| Crystal | Space group | System | Theory | Result |
|---|---|---|---|---|
| manganese(II) chloride | No. 12 | [100]–[010] shear strain: +2.25% | rev-vdW-DF2 | mean nearest-neighbour distance 2.510 angstrom; shortest Cl–neighbor distance in the first coordination shell 2.510 angstrom; maximum distance from Cl to its first-shell neighbors 2.535 angstrom |
| 2H-gallium(II) sulfide | - | +4.5% biaxial (0001) strain at constant perpendicular cell length | PBE+D3(BJ) | mean nearest-neighbour distance 2.392 angstrom; shortest Ga–neighbor distance in the first coordination shell 2.392 angstrom; maximum distance from Ga to its first-shell neighbors 2.461 angstrom |